Calculated properties

the aqueous oxidation of the Ge-Si bond of GeH2(SiH3)-SiH3 (a cluster model of SiGe) by ClO⁻ (3 further explicit waters, etchant at 1 mol/L, an alternative to the lowest path found, multistep oxidation) was studied in r2SCAN-D4/SMD//B3LYP-D4 (remark: this method missed its lab check; ωB97M-V's barriers for Ge and SiGe are far above those from measured etch rates), where its Gibbs free energy barrier at 25 °C (largest rise from the reactants or any preceding minimum) equals 41.8 kJ/mol. Within PBE0-D3(BJ)/SMD//B3LYP-D4, the splitting of the Zn(OH)(H2O)2-OZn(OH)(H2O)2 cluster at its Zn-O linkage by HF2⁻ in aqueous medium (model for IGZO, ITO and other In, Ga, Zn or Sn oxides) (3 additional explicit waters, etchant concentration 1 mol L⁻¹, via initial coordination of the entering ligand to the metal, not the lowest route located) (remark: this method missed its lab check; the metal has fewer neighbors than in many solids, so may react far more easily than its film; the metal may hold too few waters; ωB97M-V's barriers on metals are below measured ones; forms with a further bridge, which can be much lower, were left out) is found to have a Gibbs free energy barrier at 25 °C (largest rise from the reactants or any preceding minimum) of 43.1 kJ/mol. the aqueous cleavage of the Ge-Si bond of GeH2(SiH3)-SiH3 (a cluster model of SiGe) by HF (3 further explicit waters, etchant at 1 mol/L, direct path with no adduct) was studied in DLPNO-CCSD(T)/CBS//B3LYP-D4 plus ωB97M-V/SMD solvation (remark: this method missed its lab check; ωB97M-V's barriers for Ge and SiGe are far above those from measured etch rates), where its Gibbs free energy barrier at 25 °C (largest rise from the reactants or any preceding minimum) equals 192.5 kJ/mol and its common logarithm of the transition-state theory (TST) rate per bond per second in 1 molar etchant at 25 °C equals -20.9. Within PBE0-D3(BJ)/SMD//B3LYP-D4, Si-Si scission by H2O(l) (Si model cluster: Si(SiH3)(OH)2-SiH3) (pure water, 3 explicit water molecules added, associative alternative to the lowest pathway identified) (remark: this method missed its lab check) is found to have a Gibbs free energy barrier at 25 °C (largest rise from the reactants or any preceding minimum) of 91.4 kJ/mol. hydrolysis of the Ge–Si bond in the SiGe cluster model GeH3-SiH3 by H2O in aqueous solution (alt. to lowest path found, direct mechanism with no adduct intermediate, pure H₂O, 3 additional explicit H₂O) was studied in DLPNO-CCSD(T)/CBS//B3LYP-D4 plus ωB97M-V/SMD solvation (remark: this method missed its lab check; ωB97M-V's barriers for Ge and SiGe are far above those from measured etch rates), where its Gibbs free energy barrier at 25 °C (largest rise from the reactants or any preceding minimum) equals 215.4 kJ/mol. the aqueous cleavage of the Si-Si bond of Si(OH)3-SiH3 (a cluster model of silicon) by HF (6 further explicit waters, etchant at 1 mol/L, associative path) was studied in LC-ωPBE-D3(BJ)/SMD//B3LYP-D4 (remark: this method missed its lab check), where its Gibbs free energy barrier at 25 °C (largest rise from the reactants or any preceding minimum) equals 93.1 kJ/mol and its common logarithm of the transition-state theory (TST) rate per bond per second in 1 molar etchant at 25 °C equals -3.5. the Si-H cleavage reaction between F⁻(aq) and the Si(GeH3)(SiH3)2-H cluster model of SiGe (3 additional explicit H₂O, etchant at 1 mol L⁻¹, associative reaction path) was studied in ωB97M-V/C-PCM//B3LYP-D4 (remark: this method missed its lab check), where its Gibbs free energy barrier at 25 °C (largest rise from the reactants or any preceding minimum) equals 130.0 kJ/mol and its common logarithm of the transition-state theory (TST) rate per bond per second in 1 molar etchant at 25 °C equals -10.0. oxidation by aqueous HO2⁻ of the Si–H bond in silicon modeled as a Si(SiH3)2(OH)–H cluster (explicit solvation by 3 extra waters, 1 molar etchant, oxidation in more than one elementary step) was studied in DLPNO-CCSD(T)/CBS//B3LYP-D4 plus ωB97M-V/SMD solvation (remark: this method missed its lab check), where its Gibbs free energy barrier at 25 °C (largest rise from the reactants or any preceding minimum) equals 52.2 kJ/mol and its common logarithm of the transition-state theory (TST) rate per bond per second in 1 molar etchant at 25 °C equals 3.7. the wet-etch step in which HCl in water breaks the Ge-O bond of GeF3-OSiH3 (cluster model of the oxide formed on SiGe) (microsolvated by 3 additional H2O, c(preassociated etchant) = 1 mol/L, competing associative path, not the lowest path found) was studied in r2SCAN-D4/SMD//B3LYP-D4 (remark: this method missed its lab check; rough, as a constrained structure stands in for a saddle), where its Gibbs free energy barrier at 25 °C (largest rise from the reactants or any preceding minimum) equals 37.4 kJ/mol. Within LC-ωPBE-D3(BJ)/SMD//B3LYP-D4, aqueous-phase Si–H scission by OH⁻ in the SiH(SiH3)2-H cluster model of Si (2 additional explicit water molecules, 1 M etchant, associative pathway, not the lowest path found) (remark: this method missed its lab check) is found to have a Gibbs free energy barrier at 25 °C (largest rise from the reactants or any preceding minimum) of 69.9 kJ/mol. Zr–O bond cleavage in ZrF3-OZr(OH)3 (a cluster model of ZrO2) by HF in aqueous solution (1 M etchant, 3 more waters treated explicitly, bond from the metal to the incoming group forms first) was studied in r2SCAN-D4/SMD//B3LYP-D4 (remark: this method missed its lab check; another path, with a much lower barrier, may be taken instead; the metal has fewer neighbors than in many solids, so may react far more easily than its film; the metal may hold too few waters; ωB97M-V's barriers on metals are below measured ones; forms with a further bridge, which can be much lower, were left out), where its Gibbs free energy barrier at 25 °C (largest rise from the reactants or any preceding minimum) equals 51.5 kJ/mol and its common logarithm of the transition-state theory (TST) rate per bond per second in 1 molar etchant at 25 °C equals 3.8. Within r2SCAN-D4/SMD//B3LYP-D4, Si(SiH3)2(OH)-SiH3 + HF + H3O⁺ (aqueous Si–Si cleavage, Si cluster model) (3 extra explicit H2O, [preassociated etchant] = 1 M, associative mechanism) (remark: this method missed its lab check) is found to have a Gibbs free energy barrier at 25 °C (largest rise from the reactants or any preceding minimum) of 125.9 kJ/mol and a base-10 logarithm of the per-bond Eyring rate in s⁻¹ at 25 °C and a pre-associated etchant concentration of 1 mol L⁻¹ of -9.3. Within ωB97M-V/C-PCM//B3LYP-D4, the H3PO4-assisted hydrolysis of the Si–N bond of Si(NH2)2-NH in the Si(NH2)2NH(SiH2NH)2 ring (a silicon nitride cluster model) in aqueous solution (3 additional explicit water molecules, 1 M etchant, associative pathway, not the lowest path found) (remark: this method missed its lab check; ωB97M-V's Si-N barriers are far below those from measured etch rates) is found to have a Gibbs free energy barrier at 25 °C (largest rise from the reactants or any preceding minimum) of 82.8 kJ/mol. the aqueous cleavage of the Si-N bond of Si(NH2)2F-NHSiH3 (a cluster model of silicon nitride) by acetic acid (3 additional explicit water molecules, 1 M etchant, associative pathway, not the lowest path found) was studied in ωB97M-V/C-PCM//B3LYP-D4 (remark: this method missed its lab check; ωB97M-V's Si-N barriers are far below those from measured etch rates), where its Gibbs free energy barrier at 25 °C (largest rise from the reactants or any preceding minimum) equals 54.2 kJ/mol. Within r2SCAN-D4/SMD//B3LYP-D4, the aqueous cleavage of the Si-O bond of Si(OH)3-OH by two HF (3 extra explicit H2O, [preassociated etchant] = 1 M, associative mechanism) (remark: this method missed its lab check) is found to have a Gibbs free energy barrier at 25 °C (largest rise from the reactants or any preceding minimum) of 49.5 kJ/mol and a base-10 logarithm of the per-bond Eyring rate in s⁻¹ at 25 °C and a pre-associated etchant concentration of 1 mol L⁻¹ of 4.1. the Ge(GeH3)(OH)2-GeH3 + HCl reaction in water (Ge-Ge cleavage, Ge cluster model) (3 additional explicit water molecules, 1 M preassociated etchant, direct pathway without adduct formation) was studied in ωB97M-V/C-PCM//B3LYP-D4 (remark: this method missed its lab check; ωB97M-V's barriers for Ge and SiGe are far above those from measured etch rates), where its Gibbs free energy barrier at 25 °C (largest rise from the reactants or any preceding minimum, including off-path minima) equals 136.9 kJ/mol and its base-10 logarithm of the per-bond Eyring rate in s⁻¹ at 25 °C and a pre-associated etchant concentration of 1 mol L⁻¹ equals -11.2.